Simulation summary

Calculations on the (1 0 0) surface plane of Sc-Zr-Ni compound ScZr2Ni2 (P4/mbm, tetragonal) (10.9 Å slab) with HSE06 yield a work function φ of 3.8 eV.
With PBEsol+D3(BJ), we obtain for a gallium dopant on a germanium site (GaGe) (5-fold site) in calcium zinc germanide (CaZn4Ge3) (P4/mmm, tetragonal) (1/12 substitution) a DOS within ~0.4 eV of EF of 0.207 states/eV per atom.
Calculations on the (10-10) surface plane of Zr-Ni-Cu-Al compound Zr3NiCu2Al3 (P-62m, hexagonal) (22.5 Å slab) with HSE06 yield a work function φ of 3.3 eV.
Calculations on the zirconium ditelluride (1 1 0) surface (C2/m, monoclinic) (10.7 Å slab) with PBEsol yield an average nearest-neighbour interatomic distance of 2.828 Å, a distance between the top and bottom atomic planes of the slab of 10.19 Å and a min. internuclear distance of 2.765 Å.
With PBEsol, we obtain for B substituting for C (next to 2 Ta and 4 Ti) in TaTi3C4 (Pm-3m) (1 in 16) (remark: doubtful) a ΔE_sub of 0.7 eV.
Calculations on a sodium dopant on a lithium site (NaLi) in lithium thallium bismuth chloride (Li2TlBiCl6) (R-3, rhombohedral) (1/6 substitution) with HSE06 yield a computed max. energy gap near EF of 4.259 eV and a computed HOMO-LUMO gap of 4.259 eV.
Calculations on CaAl2Te4 (I422) with LDA yield a hole conductivity effective mass (directional harmonic mean) of 0.482 m₀.
With r2SCAN+SOC, we obtain for a neutral Al-on-Hf antisite (next to 4 Al and 8 Hf) in Hf6InAl (P4/mmm) (32-atom cell, from the pure elements) (remark: doubtful: it includes the strain energy of another functional's geometry) a formation energy E_f of -0.3 eV.
Calculations on InGa3Al4Sb7As (P1, triclinic) with PBEsol yield an excess enthalpy over a mechanical mixture of C2 InGa3Al4As8 and C2 InGa3Al4Sb8 of 8.069 meV atom⁻¹.
With PBEsol, we obtain for the Ba-Ga compound BaGa (P6_3/mmc, hexagonal) a volume per atom of 34 Å³/atom.
Calculations on a neutral rhodium vacancy defect (VRh) in Ca-Rh-Zn compound Ca2Rh3Zn (R-3m, rhombohedral) (periodic cell with 24 atoms) with r2SCAN+SOC yield a DOS within ~0.4 eV of EF of 0.696 states/eV per atom.
Calculations on a lutetium dopant on a calcium site (LuCa) (site 2 of 2) in two-layer pseudowollastonite (calcium metasilicate) (1/6 substitution) with PBEsol yield a computed max. energy gap near EF of 4.465 eV and a computed HOMO-LUMO gap of 0.000 eV.
With r2SCAN+rVV10, we obtain for the (10-10) surface plane of Ir-Rh-Ni-Al compound IrRh2NiAl4 (R-3m, rhombohedral) (3.6 Å slab) a DOS within ~0.2 eV of EF of 0.340 states/eV per atom.
Calculations on a germanium dopant on an oxygen site (GeO) (next to 3 Al) in magnesium aluminate (Cmcm, orthorhombic) (1/24 substitution) with LDA yield a computed max. energy gap near EF of 2.533 eV and a computed HOMO-LUMO gap of 0.664 eV.
Calculations on the (1 1 0) surface plane of Sc-Ru-Ni compound Sc3Ru2Ni (P4/mmm, tetragonal) (4.5 Å slab) with vdW-DF3-opt2 yield a work function φ of 4.1 eV.
With SevenNet-0 (machine-learned potential), we obtain for PtSnS (Pca21) a formation energy per atom of -0.6 eV per atom.
Calculations on the (110) surface of TiFe2Al (Fm-3m) (4.1 Å film) with r²SCAN (remark: doubtful) yield a net spin moment of 0.7 Bohr magnetons per atom.
Calculations on the (010) surface of Sc3SiSe2 (Immm) (10.8 Å film) with HSE06 (remark: doubtful: it includes the strain energy of another functional's geometry) yield a surface energy σ of 0.6 J/m².
With r2SCAN+SOC, we obtain for a neutral niobium-on-hafnium antisite defect (NbHf) in hafnium titanium niobium silicide (Hf2TiNbSi8) (C222, orthorhombic) (periodic cell with 36 atoms) a DOS within ~0.4 eV of EF of 0.242 states/eV per atom.
Calculations on the Ta-Nb-W compound TaNb2W8 (C2/m, monoclinic) with r2SCAN+rVV10 yield a DOS within ~0.4 eV of EF of 0.409 states/eV per atom.
With LDA, we obtain for Pb substituting for In (site 2 of 8) in In8N5As3 (P3m1) (1 in 24) a DOS within ~0.4 eV of EF of 0.143 states/eV per atom.
Calculations on the Ca-Ti-Ir-Ga compound CaTiIrGa (F-43m, cubic) with PBEsol yield a speed of sound (longitudinal, polycrystalline) of 4.766 km s⁻¹, a transverse sound velocity vt of the polycrystalline aggregate of 2.403 km s⁻¹ and a Debye temperature from elastic constants of 316.8 K.
With PBEsol+U, we obtain for a copper dopant on a magnesium site (Cu_Mg) in magnesium metavanadate (C2/c, monoclinic) (1/4 substitution) a total spin moment ms of the cell of 1 μ_B and a maximum spin magnetic moment on a single atom of 0.692 μ_B.
With PBEsol, we obtain for the americium oxychloride (1 0 0) surface (P4/nmm, tetragonal) (9.9 Å slab) an average nearest-neighbour interatomic distance of 2.475 Å, a distance between the top and bottom atomic planes of the slab of 7.948 Å and a min. internuclear distance of 2.176 Å.